First-principles data

Formula & Symmetry & Case & Functional & Density of states within about 0.4 eV of the Fermi energy [states/eV per atom] \\
\hline
Hf3Zr3NiBi2 & P31m & neutral Zr vacancy, 27-atom cell & DFT-r2SCAN & 0.787 \\
A15 AlMo$_{3}$ & - & - & DFT-PBEsol & 0.430 \\
trigonal PdPt$_{2}$Se$_{6}$ & P$\bar{3}$1m, No. 162 & - & HSE06+D3(BJ) & 0.187 \\
tetragonal InCa$_{4}$Sb & P4/mmm, No. 123 & point defect Cd$_{Sb}$, 1 in every 4 substituted & DFT-r2SCAN & 0.522 \\